Simulation summary

| crystal | case | method | remark | result |
|---|---|---|---|---|
| a free-standing (111) film of 5 cation layers cut from monoclinic (P21/c) HfO2 | with 1 H2O taken up on each face per 49 Å² cell | LDA on r2SCAN+rVV10 geometries | the same calculation in r2SCAN+rVV10 missed its lab check | surface energy γ (mean of both faces, relative to the crystal and free H2O at 0 K) 0.94 J m⁻²; adsorption energy per H₂O relative to the bare film (negative if favorable) -2.139 eV |
| low-density amorphous InGaZnO₄ (5.53 g/cm³) | Zn atom (bonded to 4 O; 2.82 Å from the defect) at interstitial H (charge +1; as a hydroxyl; nearest metals In at 2.6 Å, In at 2.7 Å, Zn at 2.8 Å, Zn at 3.0 Å and In at 3.1 Å) | HSE06 on r2SCAN geometries | such values missed their lab check; a learned potential made the glass | C_Q(⁶⁷Zn) 20.2 MHz |
| gaseous HfCpCl | name: chloro(cyclopentadienyl)hafnium | PBE0-D3(BJ)//ωB97X-D3(BJ) | a ground state's spin is unsure | ΔE(singlet → triplet) excluding zero-point energy 0.03 eV |
| Si(CH₃)(OH) on Mo(110) | - | RPBE//rev-vdW-DF2 | the same calculation in rev-vdW-DF2 missed its lab check | formation energy referenced to gas-phase CH₄, SiH₄, H₂O and H₂ -1.06 eV |